First-principles data

vanadium triiodide, nanosheet; r2SCAN meta-GGA (remark: doubtful: the cells may be in different spin or electronic states, so their differences needn't come from the stated change); maximum spin magnetic moment on a single atom 2.114 μ_B
CoAuNa2O4 (Pm), P = 6 GPa; vdW-DF-C09; maximum spin magnetic moment on a single atom 1.477 μ_B
C14H26NiO6 (P-1); r2SCAN+rVV10; maximum spin magnetic moment on a single atom 1.688 μ_B
O (P42/mnm), at 4 GPa; SOGGA; maximum spin magnetic moment on a single atom 0.806 μ_B; median ħω of optical transitions 14.17 eV
CoRh8 (I4/mmm), P = 2 GPa; DFT (PBEsol) (remark: doubtful); maximum spin magnetic moment on a single atom 1.474 μ_B
VBiF6 (R-3), constrained to the BiCrF6 lattice; HSE06 hybrid DFT; maximum spin magnetic moment on a single atom 1.869 μ_B
cesium hexafluororhenate(IV) (P-3m1), -1.5% (0001) biaxial strain; DFT (PBEsol); maximum spin magnetic moment on a single atom 2.454 μ_B; total energy per atom referenced to zero strain 1.690 meV atom⁻¹; average in-plane stress (σ_xx + σ_yy)/2 (tensile > 0) -0.725 GPa
Rb2KRuF6 (Fm-3m); HSE06 hybrid DFT; maximum spin magnetic moment on a single atom 0.871 μ_B
Cr4SiN3 (P6_3/mmc), constrained to the Cr4AlN3 lattice; HSE06 hybrid DFT; maximum spin magnetic moment on a single atom 2.938 μ_B
VZrF6 (I4/mmm); DFT (PBEsol); maximum spin magnetic moment on a single atom 2.535 μ_B
AlMnCl6 (C2/m); rev-vdW-DF2; maximum spin magnetic moment on a single atom 3.646 μ_B
CrTlO2Cl2 (Pmm2), ferromagnetic order; PBE0; maximum spin magnetic moment on a single atom 2.669 μ_B